DFT results

HCOOH* → CHOH* + O* on Ir(111) with 2.5 Me-amd per nm², 1.61 nm² cell, Me-amd: N,N'-dimethylacetamidinate | harmonic transition-state theory on r²SCAN+rVV10//rev-vdW-DF2 (remark: the same calculation in rev-vdW-DF2 missed its lab check on clean surfaces' barriers; any barrier to entering the layer is left out) | log10 of the reaction probability per collision from the gas (300 °C, if the layer doesn't block it) -4.0
loss of one H atom from adsorbed H2O to the Mo(321) surface, leaving OH* and H*, at a CO precoverage of 9.0 per nm², 1.11 nm² cell | harmonic transition-state theory on rev-vdW-DF2 (remark: this method missed its lab check on clean surfaces' barriers; the layer has a lower arrangement that the search missed; the layer rearranges into a higher form than its reference, and a lower one may exist; the search may have missed a lower arrangement of the layer; any barrier to entering the layer is left out) | log10 of the reaction probability per collision from the gas (300 °C, if the layer doesn't block it) -1.1
the reaction CH3CH2I* → CH3CHI* + H* on Rh(111) precovered with 1.9 (MeCp) per nm², 1.57 nm² cell | harmonic transition-state theory on rev-vdW-DF2 (remark: this method missed its lab check on clean surfaces' barriers; any barrier to entering the layer is left out; only an estimate, as no saddle converged; further bonds break past the saddle) | log10 of the reaction probability per collision from the gas (300 °C, if the layer doesn't block it) 0.0